Simulation summary

Q: What does r2SCAN give for an H atom (neighbours Zn at 1.59 Å (which has 3 O), Ga at 2.14 Å (4 O); nearest O at 2.42 and 2.49 Å) at interstitial H (charge -1; as H on metal; nearest metals Zn at 1.6 Å, Ga at 2.1 Å, Ga at 2.4 Å, Zn at 3.0 Å and Zn at 3.1 Å) in non-crystalline Ga-Zn oxide of metal composition Ga:Zn = 1:1 (remark: such values missed their lab check, which had only other elements; a learned potential made the glass; usually not the lowest form at this charge)?
A: The ²H NMR quadrupolar coupling parameter C_Q is 0.069 MHz and the η$_Q$ is 0.20.